Computed values

With r2SCAN meta-GGA, we obtain for the neutral scandium self-interstitial (Sc_i) in MnScAsO [P4/nmm] (32-site supercell) (remark: doubtful) a total spin moment m_s of the cell of 28.77 μB.

Calculations on Al15Ag2NiCo3 [Cm] with EAM (force field) (remark: doubtful: it relaxed to a cell whose proportions differ from the given one's by over 8%) yield a B_0 of 98 GPa.

With HSE06 hybrid DFT, we obtain for Au5Cu4Ge [P4/mmm] a density of states within about 0.2 eV of the Fermi energy of 0.238 states/eV per atom.

Calculations on the (10-11) surface of hexagonal diamond Si [P63/mmc] (13.2 Å film, hydrogen-capped) with HSE06 hybrid DFT yield a VBM depth below vacuum of 4.89 eV.